Task: estimate the HSE06 on r²SCAN geometries result for an O atom (bonded to 2 Ga and 1 Zn at 1.82 to 2.13 Å) in a-In–Ga–Zn–O with cation ratio In:Ga:Zn = 1:3:2 (defect-free, melt-quenched sample 1) (remark: such values missed their lab check; a learned potential made the glass).
Answer: ¹⁷O quadrupolar coupling constant C_Q 5.00 MHz

Q: What does r2SCAN meta-GGA give for cleavage through a sheet of interstitial H in the (111) plane of Si in Fd-3m (3.9 H per nm² or 1 per 2 primitive cells of the plane, neutral cell, cut between atomic planes 2.36 Å apart) (remark: not checked against measurements; may depend on the slab's thickness; less certain, as the guest may lift the face's reconstruction)?
A: The change in relaxed work of separation per H atom (bulk-to-surface segregation energy, negative if embrittling) is -2.66 eV, the relaxed (W_sep − W_sep,pure)/W_sep,pure is -54.9 % and the relaxed work of separation W_sep (both surfaces combined) is 1.364 J m-2.

Task: estimate the PBEsol + Boltzmann transport result for Pd/Si-terminated Fe2P-type Pd2Si(0001) with a flat, clean surface (cut with its top layer 1.75 Å above the next (Pd/Si) layer, termination variant 2, primitive surface cell) (remark: the same calculation in r2SCAN missed its lab check on pure metals).
Answer: 1 - p (0 for a specular surface) 0.118, one surface's contribution to (ρ − ρ_0)d in a thick film 6.12 μΩ cm nm, diffuse scattering fraction 1 - p before relaxation (0 for specular scattering) 0.098 and (ρ − ρ_bulk)·d per surface of a thick film in the fully diffuse limit 51.79 μΩ cm nm

Q: What does LAK on r²SCAN geometries give for a Zn atom (bonded to 5 O at 1.85 to 2.49 Å) in a-In–Ga–Zn–O with cation ratio In:Ga:Zn = 2:1:1 (defect-free, melt-quenched sample 7) (remark: such values missed their lab check; a learned potential made the glass)?
A: The ⁶⁷Zn C_Q is -36.4 MHz.

Q: What does ωB97M(2)//PBE0-D3(BJ) give for the gas-phase reaction Zr(OiPr)4 → Zr(OiPr)3 + OiPr (remark: not checked against measurements)?
A: The BDE at 298 K is 481.0 kJ/mol.

Q: What does r²SCAN on HSE06 geometries give for the B_Si-B_Si associate in 4H-carborundum in P6₃mc (4H polytype, charge -1, spin 1/2, on the hexagonal site of Si and the hexagonal site of Si, about C1 symmetry, nucleus: C with 1 B at 1.66 Å and 3 Si at 1.89 to 1.92 Å, 3.17 Å from the atom with the most spin) (remark: in a test radical the isotropic part was over 25% off the all-electron value)?
A: The A_iso(¹³C) is 11.7 MHz and the b(¹³C) (where A∥ = a + 2b) is 3.27 MHz.

Q: What does CCSD(T)//ωB97X-D3(BJ) give for gaseous NF2 (name: nitrogen difluoride) (remark: not checked against measurements)?
A: The IE_v is 11.95 eV, the IP_ad is 11.57 eV, the vertical first electron affinity is 0.42 eV, the adiabatic electron affinity (EA_a) is 1.08 eV and the vertical electron detachment energy of the anion is 1.53 eV.

Q: What does PBEsol ΔSCF on r²SCAN geometries give for the F_O-Mg_Al associate in sapphire (aluminum(III) oxide) (charge 0, atom: Mg with 5 O at 1.93 to 2.07 Å and 1 F at 1.98 Å, part of the defect) (remark: such values missed their lab check, which had only other elements; the frozen core may make Mg's shifts 10 to 20% too large)?
A: The Mg 2p XPS chemical shift vs. Mg on the Al site (q = -1) is 0.83 eV.

Q: What does rev-vdW-DF2 give for SiN(CH₃)₂ on Si-terminated TaSi₂(10-12)?
A: The nearest-neighbor distance from adsorbate Si to surface Si is 2.50 Å, the nearest surface Ta distance from adsorbate Si is 2.54 Å, the intra-adsorbate C–N bond length is 1.46 Å and the intra-adsorbate N–Si bond length is 1.71 Å.

Task: estimate the r²SCAN with HSE06 band edges result for Cd on In's site in ZnInGaO4 in R3m (with the pure elements as reservoirs) (remark: not checked against measurements).
Answer: defect formation energy at mid-gap 2.74 eV and stable charge state q at midgap E_F -1 e

Task: estimate the RPBE on rescaled r²SCAN geometries result for a free-standing (111) slab, 0.46 nm thick, of cubic trimolybdenum silicide (Mo₃Si) in Pm-3n (7 atomic layers, symmetric Si termination) (remark: not checked against measurements).
Answer: energy per atom relative to the bulk crystal at 0 K (excess atoms referenced to diamond-structure Si) 0.957 eV/atom and excess energy normalized by nominal surface area (T = 0 K, extra atoms referred to diamond-phase Si) 2.37 J m-2

Q: What does binary-encounter-Bethe (BEB) theory on Hartree-Fock orbitals with an ωB97M-V threshold give for gaseous AuF (name: gold monofluoride) (remark: not checked against measurements; its ionization threshold is unsure; Hartree-Fock's electronic state may differ from DFT's)?
A: The total cross section for ionization by electron impact at 100 eV is 6.83 Å², the total cross section for ionization by electron impact at 200 eV is 5.93 Å², the total cross section for ionization by electron impact at 500 eV is 3.77 Å² and the total cross section for ionization by electron impact at 1000 eV is 2.37 Å².

Q: What does HSE06 on r²SCAN geometries give for an In atom (with a share of the trapped electrons; neighbours O at 2.14, 2.16, 2.23 and 2.24 Å; nearest metal In at 2.90 Å; 1.81 Å from the defect) at an O vacancy (charge 0; the missing O was bonded to 2 In and 1 Ga; nearest metals In at 1.5 Å, In at 1.8 Å, Ga at 1.9 Å, Ga at 3.5 Å and In at 3.6 Å) in amorphous In-Ga mixed oxide with a molar In-to-Ga ratio of 2:1 (remark: such values missed their lab check, which had only other elements; a learned potential made the glass)?
A: The C_Q (e²qQ/h) of ¹¹⁵In is 290 MHz and the quadrupolar asymmetry parameter η_Q is 0.40.

Q: What does r²SCAN+rVV10 with PBEsol's Born charges and ε∞ give for perovskite SrTiO3 ((110) film clamped to the lattice of SrMoO3, space group P1, pseudocubic axes a ≤ b, single domain at 0 K and fixed strain) (remark: this method missed its lab check; the cell is polar, so this may be a frozen ferroelectric's response; its symmetry isn't settled; omits the quantum motion that keeps real SrTiO3 non-polar)?
A: The mean zero-frequency dielectric permittivity ε(0) is 145, the static k value in the film thickness direction is 147, the static dielectric tensor component ε_aa is 184, the static κ along the b axis is 151 and the static permittivity ε_c is 99.4.

Task: estimate the harmonic transition-state theory on rev-vdW-DF2 result for the surface step Rh(CH₂CHCH₂)₃* + O* → Rh(CH₂CHCH₂)₂* + CH₂CH(CH₂)O* on the (211) face of rhodium (remark: this method missed its lab check on barriers; a much lower path may exist; only an estimate, as no saddle converged).
Answer: log10 of the site-normalized forward rate constant in s⁻¹ at unit coverages, 200 °C 1.0, log10 of the site-normalized forward rate constant in s⁻¹ at unit coverages, 300 °C 3.2, log10 of the site-normalized forward rate constant in s⁻¹ at unit coverages, 400 °C 4.7 and common logarithm of the rate constant of the back reaction in s⁻¹ per site, at 300 °C and unit coverages 5.2

Task: estimate the RPBE on rescaled r²SCAN geometries result for a pair of substitutional tungsten (replacing copper) and interstitial boron atoms in cubic copper (Cu) in Fm-3m (periodic simulation cell of 108 sites) (remark: not checked against measurements; the lone B has another site of nearly the same energy).
Answer: binding energy E_b in the most energetically favorable arrangement identified (positive values indicate attraction) 0.670 eV

Q: What does r²SCAN with HSE06 band edges give for the point defect Alᵢ in cubic ceric oxide (atoms exchanged with reservoirs of the pure elements) (remark: a lower state may be missing; not checked against measurements)?
A: The defect formation energy at mid-gap is -2.58 eV and the stable charge state q at midgap E_F is 3 e.

Q: What does PBE0-D3(BJ)//ωB97X-D3(BJ) give for the reactant adduct in the vapor-phase ligand-exchange step AlF₃ + SiCl₄ → AlClF₂ + SiCl₃F (spin-zero state) (remark: not checked against measurements)?
A: The relative enthalpy at 298 K (vs. separated reactants) is -40.4 kJ/mol.

Task: estimate the r2SCAN meta-GGA result for the point defect Alᵢ in orthorhombic Al₂Ti in Cmmm (a < b setting) (remark: not checked against measurements).
Answer: migration volume along b 3.8 Å^3, ν_0 (Vineyard), b-axis hop 11 THz and unstable-mode frequency (magnitude) at the saddle point for diffusion along the b axis 5.2 THz

Task: estimate the ωB97M-V/C-PCM//B3LYP-D4 result for the process H₂O + Ge(OH)₃(SiH₃) → Ge(OH)₄ + SiH₄ in the aqueous phase (1 M undissociated species in pure water, implicit solvent only) (remark: checked against only a few measurements).
Answer: Gibbs free energy of reaction at 25 °C -35.8 kJ/mol

Task: estimate the HSE06 ΔSCF on r²SCAN geometries result for the Hᵢ-Oᵢ associate in α-quartz silicon(IV) oxide in P3₂21 (charge -1, atom: O with 1 H at 0.96 Å and 1 Si at 1.68 Å, part of the defect) (remark: such values missed their lab check).
Answer: ΔBE(O 1s) vs. defect-free bulk -2.08 eV

Q: What does harmonic transition-state theory on optB88-vdW//rev-vdW-DF2 give for the reaction CCHCH2CCCHCHC* → CHCHCCCH2CHC* + C* on Ir(111) (remark: the same calculation in rev-vdW-DF2 missed its lab check on barriers)?
A: The log10 of the rate constant of the forward reaction in s⁻¹ at 200 °C is -5.1, the log10 of the rate constant of the forward reaction in s⁻¹ at 300 °C is -1.9, the log10 of the rate constant of the forward reaction in s⁻¹ at 400 °C is 0.3 and the common logarithm of the rate constant of the back reaction in s⁻¹ per site, at 300 °C and unit coverages is 1.7.

Q: What does r2SCAN meta-GGA give for cobalt on the tungsten sublattice at the γ_us configuration for (112) slip by 1/2[11-1] in cubic wolfram (W) in Im-3m?
A: The magnetic moment of the cobalt atom on the lattice site closest to the fault is 1.64 μ_B and the m_Co away from the fault (bulk-like site) is 1.89 μ_B.

Task: estimate the r²SCAN+rVV10 result for the etch step *Hf + *OH + HF(g) + H2O(g) → *Hf-F + H2O(g) + H2O(g) (HF turning OH into H2O, with H2O as the proton's relay) on aminated m-HfO₂(001) with 3.8 bridging NH₂ and 3.8 bridging OH per nm² (periodic surface cell, 1.06 nm² in area) (remark: the surface is metastable, as it has a lower form).
Answer: O–Hf distance at the saddle point, longer of two bonds broken by the reaction 2.27 Å and lower limit of the imaginary vibrational frequency at the transition state 598 cm^-1

Task: estimate the transition-state theory on rev-vdW-DF2//r²SCAN+rVV10 result for the reaction Ru(tmm)(CO)3 → Ru(tmm)(CO)2* + CO (Ru(tmm)(CO)3 = tricarbonyl(trimethylenemethane)ruthenium) on AlN(0001) with a mixed 3:1 NH₂:NH₃ termination, one group on every top Al atom (lateral cell area 1.00 nm², under 10 Pa of gas) (remark: not checked against measurements; the polar slab has an unscreened field).
Answer: −k_B d ln k_des/d(1/T) of the gaseous product at 250 °C 0.07 eV and log10 of the rate coefficient for desorption of the gaseous product in s⁻¹ at 250 °C 12.9

Q: What does RPBE//rev-vdW-DF2 give for the reaction Al(CH2CHCH2)(N(CH3)2)2* → Al(N(CH3)2)2* + CH2CHCH2* on Al/Rh-terminated RhAl(110)?
A: The activation energy from the adsorbed reactant is 0.66 eV and the transition-state level on the energy profile, with the gas-phase reactant as zero is -0.41 eV.

Task: estimate the DFT (PBEsol) result for diffusion of the Sc self-interstitial along the Σ5 (210)[001] symmetric tilt grain boundary in L12 Al3Sc (remark: not checked against measurements; the defect's lowest form includes an antisite, and might come apart).
Answer: defect segregation energy, E_seg, from the Al₃Sc bulk to the boundary (negative for attraction) -3.77 eV

Task: estimate the transition-state theory on ωB97M-V//PBE0-D3(BJ) result for the gas-phase reaction Ti(NMe2)3(OEt) → TiH(NMe2)3 + MeCHO (remark: not checked against measurements).
Answer: log10[k∞(200 °C)/s⁻¹] -11.7, log10[k∞(300 °C)/s⁻¹] -7.4 and log10[k∞(400 °C)/s⁻¹] -4.3

Q: What does r²SCAN+rVV10 give for tetragonal (P42/nmc) HfO2 with Y on 6.25% of the cation sites and compensating vacancies on 1.56% of the O sites (clamped to the polar phase's (001) plane at +3% biaxial strain, in its own lowest orientation, one quasi-random Hf30Y2O63 cell) (remark: not checked against measurements; the tetragonal cell is distorted, and is tetragonal only on average)?
A: The shortest cell edge in the pseudocubic setting is 5.051 Å, the intermediate pseudocubic lattice constant is 5.185 Å and the longest pseudocubic lattice parameter is 5.402 Å.

Task: estimate the PBE0-D3(BJ) result for the gas-phase reaction As(OMe)3 + H2O → As(OH)(OMe)2 + MeOH (remark: not checked against measurements).
Answer: enthalpy change of the reaction at 298 K -1.0 kJ/mol and molar reaction entropy Δ_rS_m at 298 K and 1 bar 13 J/(mol K)

Task: estimate the transition-state theory on optB88-vdW//r²SCAN+rVV10 result for the reaction MoOF4 → MoOF3* + F* at a full inhibitor layer of butanethiol (bound by BuSH → C4H9S* + ½ H2; 5.6 per nm²) on clean TiN (100) facet (lateral cell area 1.78 nm², under 10 Pa of gas) (remark: not checked against measurements; from a constrained structure, not a true saddle; its electronic state is in doubt; other bonds change too; the adsorbed precursor is ionized, so this holds only at about one per cell; the inhibitors move aside, over an unknown barrier; the reference layer relaxed to a lower form; the top may be a constrained point on the way into the layer; with estimated vibrations).
Answer: log10 of the net rate per site in s⁻¹ at 250 °C, ignoring competing reactions -7.1, log10 of the net rate per site in s⁻¹ at 400 °C, ignoring competing reactions -5.6 and log10 of the net rate per site in s⁻¹ at 550 °C, ignoring competing reactions -6.4

Q: What does ωB97M-V//ωB97X-D3(BJ) give for gas-phase Y(SiH₃)₂⁺ production via e⁻ + Y(SiH₃)₃ → Y(SiH₃)₂⁺ + SiH₃ + 2e⁻ (remark: not checked against measurements; a ground state's spin is unsure)?
A: The E_th (thermochemical, 0 K) is 8.70 eV.